Computed values

## manganese vanadium oxide (Mn2V2O7) in C2/m, (010) slab, film 4.3 angstroms in thickness
DFT-LDA results
surface energy: 1.0 J/m2

## Ba2CaPbNb4O12 in I4/mmm
vdW-DF2 results
density of states within about 0.4 eV of the Fermi level: 0.271 states/eV per atom

## hafnium zirconium selenide (Hf2ZrSe6) in P-3m1, Cl_{Se} (site 2 of 3), substituted fraction x = 1/24
PBE+D3(BJ) results
remark: doubtful
net spin moment of the cell: 0.333 μB
largest spin moment on one atom: 0.047 μB

## Mg2Zn3CdSSe5 in P3m1
DFT (PBEsol) results
theoretical band gap: 1.0 eV

## indium aluminum arsenide (In3AlAs4) in Pmm2, neutral Al_{In} (site 1 of 2), supercell of 32 atoms
vdW-DF-cx results
theoretical gap between filled and empty levels: 0.086 eV

## cubic ZrOS
DFT (PBEsol) results
theoretical band gap: 2.4 eV

## B3AlN4 in P3m1, (11-20) surface, 6.7 Å film
DFT-LDA results
remark: doubtful: it includes the strain energy of another functional's geometry
surface energy: 1.6 J/m2

## LaIrGe3 in I4mm, Ga substituting for Ge (4-fold site), 6.67% Ga
DFT (PBE) results
lattice constant a: 4.464 Å
lattice constant c: 10.22 Å
mean distance from the doped site to its 4 nearest neighbours: 2.632 Å
change in volume per atom: -0.017 %

## intermetallic NaBaBi in P31m, neutral V_{Bi} (next to 6 Ba and 3 Na), 27-atom cell, μi = μi(pure element)
PBEsol+D3(BJ) results
remark: doubtful: it includes the strain energy of another functional's geometry
defect formation energy: 4.1 eV

## hafnium tantalum titanium silicide (Hf3TaTi4Si8) in Pm, neutral Hf_{Ti} (site 3 of 4), 32-atom cell, μi = μi(pure element)
LAK results
remark: doubtful: it includes the strain energy of another functional's geometry
defect formation energy: 0.1 eV

## YPtGe in F-43m
SCAN results
volume: 22 Å³/atom

## W2MoSi6 in Fmmm, neutral Si vacancy (next to 3 Mo, 5 Si and 2 W), 27-atom cell
DFT (PBEsol) results
mean outward shift of the defect site's first shell of neighbours: -0.006 Å
largest shift of a host atom: 0.127 Å

## Mg4TiSiO8 in P3m1, F_{O} (site 1 of 4), F doping level: 6.25%
DFT (PBEsol) results
remark: doubtful
net spin moment of the cell: 0.960 μB

## tantalum niobium oxide (TaNbO5) in Pmc21
MACE-MPA-0 (machine-learned potential) results
remark: doubtful: it relaxed to a cell whose proportions differ from the given one's by over 8%
volume: 18 Å³/atom

## iron palladium silicide (FePdSi2) in P21, (001) slab, film 4.7 angstroms in thickness
DFT (PBE) results
remark: doubtful
theoretical smallest direct gap: 0.340 eV

## PbFCl-type BaFCl, neutral H_{i}, supercell of 24 atoms
PBE+D3(BJ) results
theoretical widest gap near the Fermi level: 1.971 eV
theoretical gap between filled and empty levels: 1.971 eV

## TiAl3-type TaPd3(100) surface, film 5.9 angstroms in thickness
DFT (PBE) results
work function: 4.6 eV

## calcite-type CrBO3, neutral V_{Cr}, supercell of 40 atoms
DFT (PBEsol) results
mean outward shift of the defect site's first shell of neighbours: 0.182 Å
largest shift of a host atom: 0.213 Å

## Sc2GeSiO7 in Cm
DFT (PBEsol) results
shear modulus (Hill average): 58.56 GPa
Young's modulus (Hill average): 155.2 GPa
Poisson's ratio (Hill average): 0.325
longitudinal speed of sound in a polycrystal: 7.668 km/s
transverse speed of sound in a polycrystal: 3.906 km/s
elastic Debye temperature: 570.7 K

## Fe5Co2Pt2Ni in P2/m
revPBE results
theoretical band gap: 0.0 eV

## Cd2SeTe in P-4m2, neutral Te vacancy, under +2% of biaxial strain in the (001) plane, 32-atom cell
HSE06 hybrid DFT results
theoretical widest gap near the Fermi level: 1.818 eV
theoretical gap between filled and empty levels: 1.818 eV

## intermetallic Ga3Li in R-3m, neutral Ga_{Li}, Ga-rich chemical potentials, 36 atoms per supercell, biaxial ε∥ = -1.6% in (111)
PET-OMat-S (machine-learned potential) results
defect formation energy: 0.5 eV

## β-Si3N4(0001) surface in P63/m, film 4.4 angstroms in thickness
DFT-LDA results
ionization energy: 6.3 eV

## aluminum oxide (Al2O3) in Pnnm
DFT (PBEsol) results
remark: doubtful: it includes the strain energy of another functional's geometry
energy of formation: -2.9 eV/atom
experimental value: Al2O3 (phase not stated): formation enthalpy = -3.474 eV/atom (298.15 K)

## GeSi2(001) surface in C2/m, 22.5-Å-thick slab passivated with hydrogen
MACE-MPA-0 (machine-learned potential) results
surface energy relative to the bulk and H2 molecules: 0.223 J/m²

## indium gallium phosphide (InGa2P3) in I-4m2, Si_{P} (next to 2 Ga and 2 In), Si doping level: 6.67%
DFT (PBEsol) results
lattice constant a: 3.932 Å
lattice constant c: 16.96 Å
mean distance from the doped site to its 4 nearest neighbours: 2.456 Å
change in volume per atom: 0.450 %

## BaPb3 in R-3m, (0001) surface, 14.3 Å film
r2SCAN meta-GGA results
density of states within about 0.2 eV of the Fermi level: 0.416 states/eV per atom

## intermetallic Nb2WMo in Cmm2
DFT (PBEsol) results
theoretical band gap: 0.0 eV

## actinium hydride (AcH2) in Fm-3m, (111) slab, film 10.1 angstroms in thickness
DFT-LDA results
density of states within about 0.2 eV of the Fermi level: 0.215 states/eV per atom

## intermetallic CaMg2Bi2(11-20) surface in P-3m1, film 7.1 angstroms in thickness
DFT (PBE) results
electron affinity: 3.6 eV

## HfSTe in P3m1
PBE+D3(BJ) results
density of states within about 0.2 eV of the Fermi level: 0.220 states/eV per atom

## aluminum antimonide (AlSb), (110) slab, around 13 angstroms thick, outermost antimony swapped out for phosphorus
r²SCAN+rVV10 results
theoretical smallest direct gap: 0.837 eV